bare (110) face of GaAs, surface As atom (bonded to 3 Ga, and to Si of the adsorbate; 0.3 Å below the adsorbate-free surface's top heavy atom) beside the adsorbed product of the step SiH3(NiPr2) → SiH3* + NiPr2*, coverage = 0.74/nm2
functional: r²SCAN ΔSCF on r²SCAN+rVV10 geometries
remark: its lab check passed, but had no case like this; its calibration, in a metal, may not carry over; the product may have lower forms
core-level As 3d5/2 binding energy (from the vacuum level of the adsorbate-free surface, calibrated to one measured line): 46.02 eV